Calculated properties

r²SCAN predicts that ordered Sc0.5Al0.5N (R3m) (P = 16 GPa) has a (V − V0)/V0 of -7.776 %.
r²SCAN gives CaZrN2 (R-3m) (at 3 GPa) a (V − V0)/V0 of -1.646 %.
HSE06+D3 gives ZrAs2O6F2 (P-3m1) (P = 4 GPa) (remark: doubtful: two programs disagree under rVV10) a (V − V0)/V0 of -17.03 %.
HSE gives Hf2TiSiC4 (P3m1) (P = 4 GPa) a (V − V0)/V0 of -2.229 %.
r²SCAN predicts that SnSi2 (I-4m2) (at 6 GPa) has a (V − V0)/V0 of -6.789 %.
r²SCAN predicts that Sr2RuGa (R3m) (P = 1.5 GPa) has a (V − V0)/V0 of -5.386 %.
r²SCAN+rVV10 gives Nb3Se2Te4 (P3m1) (P = 4 GPa) a (V − V0)/V0 of -8.531 %.
r²SCAN gives ordered In0.4Al0.6N (R3m) (P = 5 GPa) a (V − V0)/V0 of -2.678 %.